First-principles data

| formula | symmetry | system | theory | remark | result |
|---|---|---|---|---|---|
| Bi2GaSbTe6 | Pm | two-dimensional crystal, 1 monolayer | HSEsol | - | calculated band gap 0.53 eV |
| hafnium titanium copper germanide HfTiCu2Ge4 | P4mm | neutral V(Hf) defect, pure-element reservoirs, 32-atom supercell | LDA | doubtful: it includes the strain energy of another functional's geometry | formation energy 3.73 eV |